Cs3RbTe2 (P-4m2), -0.75% biaxial strain in the (001) plane by DFT-PBEsol => static relative permittivity 6.2
CoTi (P4/mmm), cell parameters taken from CoMn by DFT (r2SCAN) => mean nearest-neighbour distance 2.539 Å, mean bond length between the Ti site and its 12 nearest neighbours 2.587 Å